AgAl2CuTe4 (I-4, tetragonal), neutral V_Cu center, Cu-rich growth conditions by r2SCAN+rVV10 -> formation enthalpy 0.27 eV
(12-32) IrSi64 surface (R-3m, rhombohedral) by r2SCAN (remark: perhaps lowered by a distortion) -> surface energy per unit area 1.42 J m⁻²
S5SbSe (P1, triclinic) by derived from HSE06, and from the study of self-trapping (r2SCAN+rVV10, with the carrier's self-interaction removed), with any spin-orbit correction -> calculated energy gap, corrected for any spin-orbit coupling, minus the depth of the self-trapped hole (STH) state measured from the VBM 1.98 eV
In3S5Tl (C2/m, monoclinic) by r2SCAN+rVV10 -> calculated E_g (direct) 2.17 eV
ZnMoN2 (P63mc), interstitial B by r2SCAN -> single-atom boron binding energy in the host -3.23 eV, ΔV on adding one B atom 6.2 Å^3, change in total cell magnetisation on addition of one boron atom 0.00 μ_B
CdCuInSe3 (I-42d, tetragonal) by r2SCAN+rVV10 -> magnetization M 0.00 μB/atom
Cr2O5Ti (Cmcm, orthorhombic) by HSE06 (on a learned potential's structures, which DFT didn't relax again where its forces were small, with any size correction from that potential's own relaxations, and in HSE06's lattice) -> copper interstitial migration energy along the most favorable pathway (HSE06) 0.694 eV
Mo4N3 (Imm2), (011) surface by RPBE -> O adsorption energy (RPBE) -1.78 eV